First-principles data

Calculations on the reaction cyclo[C(CH2CH3)(O)CHCHCHCHCH]* → PhEt* + O* on Ru(0001) (PhEt: ethylbenzene) with optB88-vdW//rev-vdW-DF2 (remark: not checked against measurements) yield a reaction energy at infinite separation of the adsorbed species of -1.33 eV.

Calculations on CH3C(CH2)(CH3)N_ads → CH3C(CH2)CH3_ads + N_ads on silicon-terminated TaSi2(10-12) with rev-vdW-DF2 (remark: not checked against measurements; the surface itself rearranges) yield a reaction energy at infinite separation of the adsorbed species of 0.27 eV.

With optB88-vdW//rev-vdW-DF2, we obtain for the reaction NH2* + O* → NH* + OH* on Mo(321) (remark: not checked against measurements) a reaction energy at infinite separation of the adsorbed species of 0.40 eV.

With r2SCAN+rVV10//rev-vdW-DF2, we obtain for surface decomposition of MoI2* to MoI* + I* on the Si termination of tetragonal-phase MoSi2(112) (remark: this method puts whole depositions too far uphill) a reaction energy at infinite separation of the adsorbed species of 0.21 eV.

Calculations on CHNH(ads) → CNH(ads) + H(ads) on the Ir(111) surface with rev-vdW-DF2 (remark: not checked against measurements) yield a reaction energy at infinite separation of the adsorbed species of 0.14 eV.

With optB88-vdW//r2SCAN+rVV10, we obtain for the reaction BuSH → C4H9S* + H* (by C-H scission; BuSH = butanethiol) on pristine Rh(111) (slab cell with a surface area of 0.99 nm²) (remark: not checked against measurements; its electronic state is in doubt; r2SCAN+rVV10's magnetism here may be an artefact) a ΔE_rxn (separated reactants → adsorbed products, surface annealed) of -1.49 eV.

With optB88-vdW//rev-vdW-DF2, we obtain for the formation of AlI2* and CH3CH(CH2)CH3* from Al(CH3CH(CH2)CH3)I2* on the Al-terminated γ-TiAl(110) slab (remark: this method puts whole depositions too far uphill) a reaction energy at infinite separation of the adsorbed species of 0.14 eV.

Calculations on CH3CHCH(ads) → CH3CCH(ads) + H(ads) on the W(110) surface with optB88-vdW//rev-vdW-DF2 (remark: not checked against measurements) yield a reaction energy at infinite separation of the adsorbed species of -1.31 eV.

Calculations on the etch step F2(g) → F (on a further H) + F (on a further Si), with the surface's Si-H parted, which frees HF (the first reaction of F2 near the Si-Si back bond of (*Si)SiF3) on mono-H-terminated Si(111), one H per top-layer Si (A = 1.15 nm² per surface cell) with r2SCAN+rVV10 (remark: not checked against measurements) yield a ΔE_rxn (separated reactants → product) of -6.93 eV.

With r2SCAN+rVV10, we obtain for the reaction [C2H3O2]* + HfCp(NMe2)3 → NMe2* + [C2H3O2]Hf(C5H5)(NMe2)2 (HfCp(NMe2)3 = (cyclopentadienyl)tris(dimethylamido)hafnium) at a full inhibitor layer of acetic acid (bound by AcOH + NH2* → C2H3O2* + NH3; 4.3 per nm²), less one molecule per cell, on a-Si3N4 slab terminated by NH2 (4.3 nm⁻²) and NH (4.3 nm⁻²) (slab cell with a surface area of 1.16 nm²) (remark: not checked against measurements; its edge-sharing tetrahedra may be unusually reactive; one patch of a glass that a learned potential made; the slab has a lower form) a ΔE, separated reactants → adsorbed products of -0.82 eV.

Calculations on the reaction aniline → NHPh* + H* (by N-H scission, opening one of the surface's Si-O bonds) on α-cristobalite SiO2(101) with 4.9 Q³ silanols per nm² (slab cell with a surface area of 1.63 nm²) with rev-vdW-DF2//r2SCAN+rVV10 (remark: not checked against measurements) yield a ΔE, separated reactants → adsorbed products of 0.79 eV.

With optB88-vdW//rev-vdW-DF2, we obtain for Al(C2H5)F2(ads) → AlF2(ads) + C2H5(ads) on mixed-terminated (Al/Ir) IrAl(110) (remark: this method puts whole depositions too far uphill) a reaction energy at infinite separation of the adsorbed species of -0.06 eV.

Calculations on the reaction Si-N + HF → Si-F + H-N of one molecule with one Si-N bond in hydrogenated amorphous silicon carbonitride (SiCN:H) with 21% H (modelled as Si46N32C26H28) (at one 1.79 Å bond picked as typical, with the attacked Si bonded to 3 N and 1 C, and the leaving N to 3 Si at angles of 116° and 120° to the bond) with rev-vdW-DF2 on r2SCAN+rVV10 geometries (remark: the same calculation in r2SCAN+rVV10 missed its lab check on reaction energies; the glass is a bond-switching model; this glass's gap and easiest reactions may be those of defects; the attacked bond doesn't fully break) yield an energy change on reaction, starting from the free gas and the gas-free glass (negative when favoured) of -0.13 eV.

With RPBE//rev-vdW-DF2, we obtain for the reaction CHNH* → HCN* + H* on Si-terminated HfSi(210) (axes b < c < a) (remark: not checked against measurements) a reaction energy at infinite separation of the adsorbed species of 0.36 eV.

With r2SCAN+rVV10//rev-vdW-DF2, we obtain for CH3N(C)CH2CNCH(ads) → CH3N(C)CH2CNC(ads) + H(ads) on the Ni(111) surface (remark: not checked against measurements) a reaction energy at infinite separation of the adsorbed species of -0.20 eV.

Calculations on CCHCCHCO* dissociation into CHCCHC* and CO* on Co(0001) with optB88-vdW//rev-vdW-DF2 (remark: not checked against measurements) yield a reaction energy at infinite separation of the adsorbed species of -0.59 eV.